DFT results

Si in an interstitial position in monoclinic HZO (No. 4) (ordered structure, atoms exchanged with the bulk elements) was studied in r²SCAN with HSE06 band edges (remark: a lower state may be missing; an unsure finite-size correction; not checked against measurements), where its formation energy (EF = Eg/2) equals 1.45 eV and its ground-state defect charge for EF − EV = Eg/2 equals 4 e.